First-principles data

* R-stacked 2L-WS2 halfway along the sliding coordinate connecting the AbA BcB and AbA CaC states, site order bottom to top, uppercase = anion, E_ext = D/ε0 along +z (up), fixed ions: DFT-LDA (remark: not checked against measurements) energy relative to AbA BcB stacking at 2 V/nm 16.80 meV per unit cell
* parallel bilayer of H-MoTe2 midway between AbA BcB and AbA CaC stacking, site order bottom to top, uppercase = anion, E_ext = D/ε0 along +z (up), fixed ions: DFT-LDA (remark: not checked against measurements) energy relative to AbA BcB stacking at 2 V/nm 25.54 meV per unit cell